DFT results

Q: What does ωB97M-V//ωB97X-D3(BJ) give for the gas-phase electron-impact dissociative ionization e + B(SiCl₃)Cl₂ → BCl₂⁺ + SiCl₃ + 2e (remark: not checked against measurements)?
A: The thermodynamic energy threshold E_thr at 0 K is 11.02 eV.

Q: What does ωB97M-V//ωB97X-D3(BJ) give for the gas-phase dissociation C2F5CN⁻ (much stretched) → CF2CN⁻ + CF3 (parent molecule: pentafluoropropionitrile) (remark: not checked against measurements)?
A: The energy of dissociation at 0 K is 2.18 eV.

Q: What does LAK on r2SCAN geometries give for GaAs (F-43m) at a substitutional Se doping level of 3.4×10²⁰ cm⁻³ (As-site dopant fraction x = 1.56%) (periodic charge-neutral doping, pristine r2SCAN lattice constants, SOC not included) (remark: not checked against measurements)?
A: The doped-to-undoped band velocity ratio at the Fermi surface, corrected for supercell band folding is 0.97, the Fermi-surface spectral weight of the unfolded band is 98 %, the relative Se weight in the band's Fermi-surface states is 4.0 % and the fraction of the band on the replaced host atom prior to doping, at the Fermi surface is 0.6 %.

Task: estimate the r2SCAN+rVV10//rev-vdW-DF2 result for Mo(321) with adsorbed CHC(O)CC(C)O (remark: the same calculation in rev-vdW-DF2 missed its lab check).
Answer: formation energy taking CH₄(g), H₂O(g) and H₂(g) as reference states 4.08 eV

Q: What does ωB97M-V//ωB97X-D3(BJ) give for the gas-phase ion-pair formation e⁻ + CHFClBr → CFClBr⁺ + H⁻ + e⁻ (remark: not checked against measurements)?
A: The thermodynamic energy threshold E_thr at 0 K is 11.36 eV.

Task: estimate the r2SCAN+rVV10 result for the ligand transfer F* + SiCl4 → Cl* + SiFCl3, which hands Cl to a top Hf atom (originally bonded to 5 F and 3 O; already with 1 Cl in place of as many F) on fluorinated (1̄11) facet of m-HfO₂ carrying 18.3 F per square nanometre (1.31 nm² slab cell) (remark: not checked against measurements; the starting surface has a lower form; the surface is metastable, as it has a lower form).
Answer: pre-reaction adsorption energy, negative for a bound state -0.46 eV, ΔEr from isolated reactants to desorbed products 1.25 eV, reaction energy from the separated reactants to the adsorbed products, before desorption 0.29 eV and E_des(product) 0.96 eV

Task: estimate the r2SCAN+rVV10 result for ferroelectric Pca21-phase Hf₀.₇₅Zr₀.₂₅O₂ with uncompensated V_O (4.69% of O sites) (relaxed lattice parameters and positions (zero stress), one Hf₂₄Zr₈O₆₁ SQS, no configurational averaging) (remark: not checked against measurements).
Answer: calculated band gap (counting any defect levels) 1.18 eV

Q: What does optB88-vdW//rev-vdW-DF2 give for the reaction Ir(MeCp)(cod)* → Ir(cyclo[C(CH2)CHCHCHCH])(cod)* + H* on Ir(111) precovered with 1.2 (MeCp) per nm² (1.61 nm² cell, cod: 1,5-cyclooctadiene) (remark: the same calculation in rev-vdW-DF2 missed its lab check on clean surfaces' barriers)?
A: The Ea from the adsorbed reactant is 1.05 eV.

Q: What does r2SCAN+rVV10 give for antipolar orthorhombic (Pbca) ZrO2 with La on 6.25% of the cation sites and compensating vacancies on 1.56% of the O sites, with the dopants filling adjacent cation planes in turn, normal to the polar phase's b axis (stress-free, Zr30La2O63 cell)?
A: The volume per cation site is 34.30 Å3.

Q: What does r2SCAN molecular dynamics give for the recoil ejection of OH from the surface of hydroxylated monoclinic ZrO2(-111), with 4.5 bridging OH per nm² (OH with 2 O-Zr bonds to the surface given 6.595 eV of translational energy straight out along the normal, its O starting 0.39 Å under the highest atom, single run in a 1.33 nm² cell at 0 K) (remark: the fragment may still share charge with the slab where its flight was stopped)?
A: The maximum restoring force on OH is 2.64 eV/Å, the OH height relative to its initial position at maximum force is 0.89 angstrom, the angle of departure from the surface normal as the recoiling OH comes clear is 11 degrees, the E∥ of OH as it clears the surface is 0.06 eV, the KE_rot + KE_vib of OH as it clears the surface is 0.01 eV and the instantaneous kinetic energy of the substrate atoms as the OH breaks clear is 0.45 eV.

Q: What does ωB97X-D3(BJ) give for gaseous CF2BrCF2Br⁻ (doublet, anion of: 1,2-dibromotetrafluoroethane)?
A: The zero-point vibrational energy (ZPVE) is 0.599 eV, the min. harmonic vib. freq. is 46 1/cm and the highest harmonic vibrational frequency is 1366 1/cm.

Q: What does HISS give for nitrogen incorporated in place of oxygen in the amorphous InGaZnO₄ network (oxygen site, original nearest neighbors: Ga 1.83 Å, In 2.11 Å, In 2.18 Å, In 2.27 Å) (remark: a learned potential made the glass; not checked against measurements, and a related check on crystals missed; a single hole may be bound too weakly; one site in one model)?
A: The effective electron–electron correlation energy U is -0.40 eV.

Task: estimate the PBEsol on r2SCAN+rVV10 geometries result for a complex of Mg-for-Al and Hf-for-Al substitutions at a (101̄0)-plane 180° domain wall in the wurtzite phase of AlN (IDB*-type inversion domain wall (zigzag), defect in the 0 charge state at (0.333, 0.667, 0) and (-0.667, -0.333, 0) of the non-polar reference cell, areal defect density 1/93 Å⁻², flat-wall migration) (remark: not checked against measurements).
Answer: largest overall uphill energy for the domain wall to get past the defect, easier of the two directions 2.997 eV, overall migration barrier of the domain wall past the defect in the harder direction 3.077 eV and domain-wall motion barrier without the defect, for the same wall area 2.868 eV

Task: estimate the DFT-PBEsol result for O at the coincidence-site interface formed by joining Mo(110) to Ru(0001) (1 solute per 1.05 nm², 15:16 surface unit cell match, twist angle 24.7°, Ru strain 3% and 0.9%) (remark: not checked against measurements; an idealized interface, with no sites tried inside the Ru).
Answer: min E_seg vs. interstitial solute in bulk Mo (E_seg < 0: segregation favored) -1.07 eV

Task: estimate the scalar-relativistic ωB97M-V result for an isolated neutral Ge–Sr atom pair (lowest state found, impact parameter b = 0, vs. Ecm) (remark: not checked against measurements).
Answer: turning-point distance for a collision energy of 1 eV 2.257 angstrom, turning-point distance for a collision energy of 3 eV 2.017 angstrom, turning-point distance for a collision energy of 10 eV 1.694 angstrom, turning-point distance for a collision energy of 30 eV 1.406 angstrom, turning-point distance for a collision energy of 100 eV 1.099 angstrom and turning-point distance for a collision energy of 300 eV 0.838 angstrom

Q: What does DFT-PBEsol give for wurtzite-structure AlN with 25% of its cation sites occupied by Sc ((0001) film, εxx = εyy = +2%, single SQS cell (Al₃₆Sc₁₂N₄₈)) (remark: not checked against measurements)?
A: The a-axis lattice parameter is 3.291 angstrom and the lattice parameter c is 4.864 angstrom.

Q: What does LC-ωPBE-D3(BJ)/SMD//B3LYP-D4 give for the aqueous cleavage of the Hf-O bond of Hf(OH)3-OZr(OH)3 (a cluster model of doped or mixed HfO2) by HF with H3O⁺ (3 extra explicit H2O, [preassociated etchant] = 1 M, via initial coordination of the entering group to the metal) (remark: this method missed its lab check; another path, with a much lower barrier, may be taken instead; the metal has fewer neighbors than in many solids, so may react far more easily than its film; the metal may hold too few waters; ωB97M-V's barriers on metals are below measured ones; forms with a further bridge, which can be much lower, were left out)?
A: The activation free energy at 25 °C (largest rise from the reactants or any earlier minimum) is 72.5 kJ/mol and the log10 of the pseudo-first-order Eyring rate constant per bond in s⁻¹ at 25 °C and 1 mol/L preassociated etchant is 0.1.

Task: estimate the ωB97M-V//ωB97X-D3(BJ) result for the gas-phase ion-pair formation e⁻ + InMe2(NC4H8) → InMe2⁻ + NC4H8⁺ (rearranged) + e⁻ (ligand: pyrrolidino) (remark: not checked against measurements).
Answer: thermodynamic energy threshold E_thr at 0 K 6.61 eV

Task: estimate the PBE0-D3(BJ) result for the gas-phase reaction TaCl4(NMe2) → TaHCl4 + MeN=CH2 (remark: not checked against measurements; the saddle lies below the separated products).
Answer: enthalpy of activation, ΔH‡, at T = 298 K for one step 185.4 kJ/mol and ΔS‡ (298 K, 1 bar), one step -12 J/(mol K)

Task: estimate the DFT (r2SCAN) result for Al at the Σ7 (111) twist grain boundary in fcc Cu (substitutional at Cu site, 2.58 solute atoms/nm²) (remark: the solute changed the boundary's structure).
Answer: closest Al-Cu approach 2.50 angstrom, Bader charge of the Al solute 1.70 e and dilation normal to the GB plane relative to the clean GB 0.03 angstrom

Task: estimate the ωB97M-V//r2SCAN+rVV10 result for an inhibitor layer of aniline (bound by aniline → C6H6N* + H*, opening a bond of the surface) on dehydrated amorphous SiO₂ with 1.4 free OH groups per nm² and strained, exposed Si atoms (in-plane cell area 1.45 nm²) (remark: r2SCAN+rVV10 missed its lab check on layers' densities and losses; one more molecule would fit; one patch of a glass that a learned potential made; sensitive to the site; the slab has a lower form).
Answer: reaction energy per added molecule from 0.7 to 1.4 per nm² -1.76 eV and reaction energy per added molecule from 1.4 to 2.1 per nm² -1.09 eV

Task: estimate the r2SCAN+rVV10 on rescaled r2SCAN geometries result for a neutral missing Al atom in rhodium aluminide (space group No. 221) (referenced to elemental Al) (remark: not checked against measurements).
Answer: defect formation energy 2.14 eV

Task: estimate the r2SCAN+rVV10//rev-vdW-DF2 result for the reaction Ru(C2H5)Cp(CO)2(g) + 6 H2(g) + NH3(g) → Ru(s) + HCN(g) + 2 CO(g) + 6 CH4(g) (remark: this method missed its lab check, putting depositions too far uphill).
Answer: reaction energy without zero-point or thermal corrections -2.81 eV, free energy of reaction, ΔGr, at 200 °C and a partial pressure of 1 bar for each gas -3.37 eV, free energy of reaction, ΔGr, at 300 °C and a partial pressure of 1 bar for each gas -3.61 eV and free energy of reaction, ΔGr, at 400 °C and a partial pressure of 1 bar for each gas -3.82 eV

Task: estimate the r2SCAN on HSE06 geometries result for Li on In's site in bixbyite In2O3 (space group Ia-3) (charge -1, spin 1/2, on the In site with 6 O at a mean 2.19 Å, about C1 symmetry, nucleus: In with 6 O at 2.13 to 2.26 Å, 2.26 Å from the atom with the most spin) (remark: this charge is never the stable one; the isotropic part lacks core polarization).
Answer: ¹¹⁵In isotropic hyperfine constant -72.9 MHz and axial hyperfine parameter b for indium-115 (with A∥ = a + 2b) -2.64 MHz

Q: What does HISS give for oxygen vacancy (V_O) in amorphous indium gallium oxide with In:Ga = 3:1 (EF at the CBM, referenced to ½O₂) (remark: a learned potential made the glass; not checked against measurements)?
A: The inter-sample standard deviation of the defect formation energy at its most stable site, charge +2 is 0.28 eV and the inter-sample standard deviation of the defect formation energy at its most stable site, charge 0 is 0.13 eV.

Task: estimate the r2SCAN-D4//ωB97X-D3(BJ) result for the gas-phase dissociation Rh(CO)(PMe3) → Rh(CO) + PMe3 (remark: not checked against measurements).
Answer: dissociation energy at 0 K 1.92 eV

Q: What does ωB97M-V//ωB97X-D3(BJ) give for dissociative ionization of gaseous GeOI into GeI + O⁺ + 2 e⁻ by electron impact (remark: not checked against measurements)?
A: The thermodynamic energy threshold E_thr at 0 K is 17.84 eV.

Task: estimate the HSE06 on r2SCAN+rVV10 geometries result for manganese-doped Hf₀.₅Zr₀.₅O₂, antipolar orthorhombic phase (Pbca), 9.38% of cation sites doped, 4.69% of oxygen sites vacant as compensation (relaxed lattice parameters and positions (zero stress), one Zr₁₅Hf₁₄Mn₃O₆₁ SQS, no configurational averaging) (remark: not checked against measurements).
Answer: HOMO energy relative to the polar Pca2_1 phase, anion-aligned -0.28 eV and anion-aligned conduction band edge, with the polar Pca21 phase's conduction band edge as zero 0.02 eV

Q: What does r2SCAN molecular dynamics give for one impact of a neutral 25 eV He atom on clean W(100) surface (normal incidence, impact parameters 1.29 and 1.64 Å to two top-layer W atoms, slab at 0 K, depth measured from the topmost host atom, positive inward) (remark: one trajectory, not a mean)?
A: The projectile depth after 61.2 fs is -3.14 angstrom.

Q: What does optB86b-vdW on r2SCAN geometries give for vacancy-assisted Fe migration in titanium mononitride (space group No. 225) (substitutional on the Ti site, paired with a Ti vacancy, chemical potentials limited by the elemental phases or spontaneous vacancy formation, competing compounds neglected) (remark: the same calculation in r2SCAN missed its lab check; diffusion in real samples may be far faster)?
A: The Ea for diffusion, equilibrium cv, Ti-rich is 5.55 eV and the Ea for diffusion, equilibrium cv, N-rich is 3.04 eV.

Task: estimate the LAK + Landauer transport result for the C11b MoSi2(110) / one sheet of graphene / C11b MoSi2(110) junction (stack given bottom to top, 4:13:4 coincidence cells, strain up to 1.1%, sequential in-plane rotations 16° then 16° of the close-packed rows relative to the layer below, sheet referenced to its zigzag rows) (remark: the same calculation in r2SCAN missed its lab check on sharp joins of pure metals; an idealized interface; sensitive to the cell, as the crystal has few channels).
Answer: RA product 16.6 fΩ m², ⟨R⟩, average electron reflection probability 64.0 % and area-normalized Landauer conductance 0.03846 ×10¹⁵ S/m²

Q: What does DFT-PBEsol give for the Σ29 (730)[001] symmetric tilt grain boundary in bcc Ta (remark: not checked against measurements)?
A: The work of separation, W_sep is 3.98 J/m2.